Computed values

## single Zn_Ti substitution 4.2 Å below the (100) surface of TiN
rev-vdW-DF2 results
remark: this method missed its lab check on pure metals
substitutional energy of Zn at the Ti site (μ_Zn and μ_Ti from the pure solids): 4.23 eV